Computed values

At the VASP (PBEsol) level, Fe Σ5(210) with B and Zr shows a boundary energy of -2.10 J/m², a segregation energy of -2.13 eV per solute and a boundary expansion of 1.25 Å.
According to r²SCAN+rVV10, scotlandite (PbSO₃) has a net magnetic moment of 0.00 μB per atom.